First-principles data

compound	case	theory	remark	normal component of stress at 9% extension [GPa]	normal component of stress at 12% extension [GPa]
F substituting for Cu at the Σ5 (310)[001] symmetric tilt grain boundary in fcc Cu	one F atom per 0.20 nm² of boundary, pulled along its normal at 0 K with the lateral lattice held, 40-site bicrystal 3.6 Å across at its narrowest with boundaries 12 Å apart, strain counted from the clean bicrystal's length, tension positive	RPBE	a rearranged structure's, as it has already given way in part	7.3	8.2